First-principles data

intermediate in the aqueous oxidation of the Si-Si bond of SiH2(SiH3)-SiH3 (a cluster model of silicon) by H2O2, 3 further explicit waters, etchant at 1 mol/L, multistep oxidation; at this point: with the bond whole / ωB97M-V/SMD//B3LYP-D4 / Si-Si Wiberg bond order (bond to the leaving group): 0.93 / intrinsic atomic orbital partial charge on the central silicon atom: 0.15 e / IAO partial charge of the leaving silicon atom: 0.54 e
an intermediate of the gas-phase reaction Al(CH3CH(CH3)O)(CH3)2 + cyclo[OSiH2OSiH2OSiH2] → Al(OSiH2OSiH2OSiH2OCH(CH3)2)(CH3)2, singlet, with both the old and the new bonds; second reactant: a molecular model of a siloxane ring of three Si; surface modeled: silica / PBE0-D3(BJ)//ωB97X-D3(BJ) (remark: not checked against measurements) / ΔH_298 with respect to the isolated reactants: -97.9 kJ mol⁻¹
amorphous Si3N4 with 4.3 NH2 and 4.3 NH per 100 Å² of surface, reaction [C3H6Cl2Si]H* + RuO4 → [C3H6Cl2Si]ORuO2(OH)* at a full inhibitor layer of trichloro(propyl)silane (bound by Si(nPr)Cl3 + H* → SiC3H7Cl2* + HCl; 2.6 per nm²), less one molecule per cell,, 1.16 nm² cell / HSE06-D3(BJ)//r2SCAN+rVV10 (remark: not checked against measurements; from a constrained structure, not a true saddle; its edge-sharing tetrahedra may be unusually reactive; one patch of a glass that a learned potential made; the slab has a lower form) / apparent barrier (transition state vs. separated reactants): -0.14 eV / activation barrier from the adsorbed state: 0.36 eV
NiAl (space group Pm-3m), free-standing 1.07 nm thick (111) film, 13 atomic layers, both faces Al-terminated, with 7.1 Cl atoms/nm² adsorbed in an ordered layer on the top face / RPBE on rescaled r2SCAN geometries (remark: not checked against measurements) / E_ads per Cl atom (vs. ½ Cl2, negative = exothermic, ZPE excluded): -2.14 eV
zinc-blende GeSi (space group F-43m), C on Si's site, ordered model, neutral / PBEsol (partly with r2SCAN force constants) + T-matrix (remark: not checked against measurements; the real, disordered material conducts heat much less well) / ν_res for phonon scattering: 4.4 THz
the reaction BHF* → BF* + H* on Mo(111) / r2SCAN+rVV10//rev-vdW-DF2 (remark: the same calculation in rev-vdW-DF2 missed its lab check) / activation barrier relative to the adsorbed reactant: 0.19 eV
diamond cubic silicon, Zn-C pair (Zn_Si–C_Si), charge -2, atom: C with 3 Si at 1.93 Å and 1 Zn at 2.17 Å, part of the defect / HSE06 ΔSCF on r2SCAN geometries (remark: such values missed their lab check; one k-point can split like atoms by about 0.3 eV) / C 1s XPS chemical shift vs. C on the Si site (q = 0): -1.55 eV
orthorhombic HfSi (hafnium monosilicide) (space group Pnma, no. 62), (1 0 0) facet, outer planes as cut: Si/Si/Hf/Hf at depths of 0.0/0.6/1.5/2.5 Å, axes: 6.9 × 3.8 × 5.2 Å / rev-vdW-DF2 (remark: not checked against measurements) / surface formation energy (at mid-range chemical potentials): 2.20 J m⁻² / surface formation energy (Si-poor limit): 2.53 J m⁻² / surface formation energy (Si-rich limit): 1.88 J m⁻²
gaseous RuF(OH), name: fluoro(hydroxo)ruthenium / binary-encounter-Bethe (BEB) theory on Hartree-Fock orbitals with an ωB97M-V threshold (remark: not checked against measurements; Hartree-Fock's electronic state may differ from DFT's) / total electron-impact ionization cross section Q_ion(70 eV): 7.03 Å² / total electron-impact ionization cross section Q_ion(100 eV): 7.29 Å² / total electron-impact ionization cross section Q_ion(200 eV): 6.42 Å² / total electron-impact ionization cross section Q_ion(500 eV): 4.11 Å² / total electron-impact ionization cross section Q_ion(1000 eV): 2.58 Å²
bare TiN(100), reaction ZrCl4 → ZrCl3* + Cl* (dissociative adsorption), 1.16 nm² cell / RPBE//r2SCAN+rVV10 (remark: not checked against measurements; its electronic state is in doubt) / E_ads before reaction (negative = bound): -1.54 eV / E_rxn (product vs. separated reactants): -0.32 eV
the reaction Mo((CH3)3CN)(N(CH3)2)* → Mo(N(CH3)2)* + (CH3)3CN* on Si-terminated hexagonal MoSi2(10-11) / harmonic transition-state theory on rev-vdW-DF2 (remark: this method missed its lab check on barriers; the saddle has no imaginary mode on a rigid slab) / decadic logarithm of the forward rate coefficient in s⁻¹ at 200 °C: 11.6 / decadic logarithm of the forward rate coefficient in s⁻¹ at 300 °C: 12.1 / decadic logarithm of the forward rate coefficient in s⁻¹ at 400 °C: 12.5 / log10 of the reverse rate coefficient in s⁻¹ per surface site at 300 °C, for unit coverages of the reacting species: 7.1
CHCHCH(O)CHCCC* → CCHCH(O)CHCCC* + H* on Ru(10-11) / optB88-vdW//rev-vdW-DF2 (remark: the same calculation in rev-vdW-DF2 missed its lab check) / activation barrier relative to the adsorbed reactant: 0.22 eV
w-aluminum nitride, C in an interstitial position (C_i), net spin 2 μB at charge 0 and 1 μB at charge -1, in a metastable form at charge 0 / hybrid DFT (HSE06) (remark: the spin is unsure; such values missed their lab check) / energy released on relaxing charge state 0 from the equilibrium geometry of charge state -1 to its own: 1.06 eV / Huang–Rhys factor on the q = 0 potential energy surface, starting from the q = -1 structure: 21 / ħω_eff, charge state q = 0, along the 0/-1 configuration coordinate: 44 meV / energy released on relaxing charge state -1 from the equilibrium geometry of charge state 0 to its own: 1.17 eV / Huang–Rhys factor on the q = -1 potential energy surface, starting from the q = 0 structure: 19 / ħω_eff, charge state q = -1, along the 0/-1 configuration coordinate: 57 meV
InGaZnO4 (amorphous, low density, 4.75 g/cm³), Ga atom (with a share of the trapped electrons; neighbours O at 1.88, 1.89 and 2.04 Å; nearest metal Zn at 2.87 Å; 1.6 Å from the defect) at an O vacancy (charge 0; the missing O was bonded to 1 In, 2 Ga and 1 Zn; nearest metals Ga at 1.6 Å, In at 2.1 Å, Ga at 2.2 Å, Zn at 2.5 Å and Ga at 2.9 Å) / LAK on r2SCAN geometries (remark: such values missed their lab check; a learned potential made the glass; the sign means little, as η is near 1) / ⁷¹Ga quadrupolar coupling constant C_Q: -23.9 MHz / quadrupolar asymmetry parameter ηQ: 0.99
NH(ads) on Al3Sc(111), mixed Al–Sc termination, 1.16 nm² cell / optB88-vdW//rev-vdW-DF2 (remark: not checked against measurements; lies above a mixture of thinner and denser layers in rev-vdW-DF2) / mean energy of formation per adsorbate from NH3(g) and H2(g) at 8.6 per nm²: -1.29 eV / mean energy of formation per adsorbate from NH3(g) and H2(g) at 12.1 per nm²: -1.20 eV
bare (111) face of copper, tetrakis(dimethylamido)hafnium adsorbed on a full inhibitor layer of benzotriazole (bound by benzotriazole → C6H4N3* + ½ H2; 4.7 per nm²), 1.48 nm² cell / transition-state theory on r2SCAN+rVV10 (remark: not checked against measurements; with estimated vibrations) / log10 k_des (k_des in s⁻¹) for desorption of the intact molecule at 150 °C: 12.1
gas-phase reaction Mo(iPr)Cl5 → MoCl5 + iPr / ωB97M(2)//PBE0-D3(BJ) / bond dissociation enthalpy at 298 K: 81.2 kJ mol⁻¹
N on O's site in amorphous In-Ga-Zn oxide (In:Ga:Zn = 4:1:1), Fermi level at the conduction band minimum, against ½N2 and ½O2 / HISS (remark: a learned potential made the glass; not checked against measurements, and a related check on crystals missed; a single hole may be bound too weakly) / formation energy spread (1σ) over sites at charge 0: 0.25 eV
amorphous GaZnO_x (Ga/Zn = 2/1), Zn atom (bonded to 5 O; 3.75 Å from the defect) at an O vacancy (charge 0; the missing O was bonded to 3 Ga; nearest metals Ga at 1.6 Å, Ga at 1.7 Å, Ga at 2.4 Å, Ga at 2.8 Å and Zn at 3.1 Å) / DFT (r2SCAN) (remark: not checked against measurements; a learned potential made the glass; includes a lasting rearrangement of the glass; with the core hole its sign may differ) / initial-state zinc 1s core-electron binding energy minus its mean value in the film without defects: -0.20 eV / initial-state Zn 1s core-level binding energy shift relative to the same atom in the defect-free structure: -0.02 eV
Si (Fd-3m) with B on 3.12% of the Si sites (1.5×10²¹ cm⁻³), periodic array of neutral dopants, at the undoped r2SCAN lattice, no spin-orbit coupling / LAK on r2SCAN geometries (remark: the same calculation in HSE06 missed its lab check) / calculated doping-induced band gap change between the host-like band edges: -0.015 eV
the gas-phase reaction Ga(iPrCp) → Ga + iPrCp / ωB97M-V//PBE0-D3(BJ) (remark: not checked against measurements) / bond dissociation enthalpy at 298 K: 340.8 kJ mol⁻¹ / ΔrG (298 K, 1 bar): 299 kJ mol⁻¹ / ΔrG (500 K, 1 bar): 271 kJ mol⁻¹ / ΔrG (700 K, 1 bar): 241 kJ mol⁻¹
aqueous-phase breaking of the Si-Cl bond of SiCl(OH)2-Cl by the F⁻ ion, 3 further explicit waters, etchant at 1 mol/L, associative path / LC-ωPBE-D3(BJ)/SMD//B3LYP-D4 (remark: this method missed its lab check) / G(reactant complex) − G(separated reactants) at 25 °C: 6.1 kJ mol⁻¹ / Gibbs free energy of the first transition state (Si-F bond formation) relative to the separated reactants at 25 °C: 38.6 kJ mol⁻¹ / relative Gibbs energy of the intermediate adduct (25 °C, separated reactants taken as zero): -16.1 kJ mol⁻¹ / ΔG‡(TS2) with respect to the separated reactants for Si–Cl bond scission at 25 °C: -10.2 kJ mol⁻¹ / relative Gibbs energy of the post-reaction complex (25 °C, separated reactants as zero): -62.2 kJ mol⁻¹
BBB(ads) → B2(ads) + B(ads) on Si-terminated PtSi(011) (axes b < a < c) / r2SCAN+rVV10//rev-vdW-DF2 (remark: not checked against measurements) / surface reaction energy ΔE, each adsorbate in its own cell: 0.83 eV
gas-phase reaction MoO(OMe)4 → MoO(OMe)3 + OMe / a collision-limit estimate on ωB97M-V//PBE0-D3(BJ) (remark: not checked against measurements; unsure, as CCSD(T) disagrees) / log10 of an upper bound on the high-pressure rate constant in s⁻¹ at 200 °C: -7.7 / log10 of an upper bound on the high-pressure rate constant in s⁻¹ at 300 °C: -2.9 / log10 of an upper bound on the high-pressure rate constant in s⁻¹ at 400 °C: 0.5